1. YSc2InN4 in P4mm, +0.75% biaxial strain in the (001) plane: PET-OMAD-S+D3(BJ) (machine-learned potential) energy relative to the unstrained cell 1.662 meV/atom, mean in-plane stress, positive in tension 2.883 GPa
2. ordered Rb$_3$AuI$_{0.5}$Br$_{1.5}$ in No. 5: LDA calculated band gap 3.17 eV
3. AgTlTe in No. 129: PBEsol (remark: doubtful) mean electronic relative permittivity 17.65, long-wavelength refractive index (mean over directions) 4.201
4. Ga$_2$AlP$_2$As in No. 156, biaxial ε$_∥$ = +2.4%, (0001) plane: PBEsol calculated band gap 0.97 eV
5. ordered Sn$_{0.5}$Ge$_{0.5}$ in No. 44, +1.12% [010]/[100] shear strain: GFN1-xTB (tight binding) (remark: without LO-TO splitting) top optical phonon 255 cm⁻¹
6. Sr$_2$CrNbO$_6$ in No. 12, P = 6 GPa: MACE-MPA-0 (machine-learned potential) (remark: not the ground state; without LO-TO splitting) top optical phonon 829 cm⁻¹
7. Sc3In2N5 in R-3m: r2SCAN lowest optical phonon at the zone centre (negative if imaginary) 85.71 cm⁻¹, lattice thermal conductivity across the c axis at 300 K 13.02 W/(m K)
8. Mg$_3$Hf$_4$Zr$_2$ in No. 2: r2SCAN lowest optical phonon at the zone centre (negative if imaginary) 80.91 cm⁻¹
9. Na$_2$Pd$_3$O$_4$ in No. 71, -2% uniaxial deformation along [001]: PBEsol volume 12.0 Å³ per atom
10. MgZn$_5$S$_2$Te$_4$ in No. 156: PBEsol elastic Debye temperature 233.2 K
11. CuIn$_5$ in No. 123: HSE06 density of states within about 0.2 eV of the Fermi level 0.382 states/eV per atom
12. Ta$_2$W$_3$Ti$_2$ in No. 166: PET-MAD-S 1.6 (machine-learned potential) volume 16.6 Å³ per atom
13. VNb4 in C2/m: PET-OMat-S (machine-learned potential) volume 17.4 Å³ per atom
14. Sc$_2$CuAgSe$_4$ in No. 8: DD-RSH-CAM calculated band gap 2.18 eV
15. CsAcSe2 in P63/mmc, -0.8% biaxial strain in the (11-20) plane: PBEsol energy relative to the unstrained cell 0.856 meV/atom, mean in-plane stress, positive in tension -0.462 GPa
16. ZnMoO4 in P2/c, +3% uniaxial strain along [001]: LC-ωPBE lowest optical phonon at the zone centre (negative if imaginary) 78.36 cm⁻¹
17. ordered Ba$_{0.5}$Sr$_{0.5}$Te in No. 160: GLLB-SC mean electron mass 0.50 electron masses
18. Ru$_3$Pd$_3$Ge$_2$Si in No. 174: PBEsol lowest optical phonon at the zone centre (negative if imaginary) 50.27 cm⁻¹
19. CaScCu$_2$Pb$_2$ in No. 164: r2SCAN+SOC density of states within about 0.2 eV of the Fermi level 0.404 states/eV per atom
20. NbSiC2 in R3m: r2SCAN density of states within about 0.2 eV of the Fermi level 0.445 states/eV per atom, mean Fermi velocity 3.362 10⁵ m/s, Drude plasma energy (mean over directions) 3.753 eV, Drude plasma energy (in the basal plane) 3.795 eV, Drude plasma energy (along c) 3.669 eV, resistivity times mean free path, ρλ (mean over directions) 14.51 10⁻¹⁶ Ω m²
21. lithium zinc nitride in No. 160: PET-OMat-S (machine-learned potential) bulk modulus 48 GPa
22. In$_2$BiSbS$_4$ in No. 10: r2SCAN+SOC energy of formation -0.33 eV per atom
23. PtCo$_2$Si$_2$ in No. 127: HSE06 density of states within about 0.2 eV of the Fermi level 0.411 states/eV per atom
24. ordered Ti$_{0.5}$Zr$_{0.5}$MoSi in No. 107: MACE-MPA-0 (machine-learned potential) energy of formation -0.60 eV per atom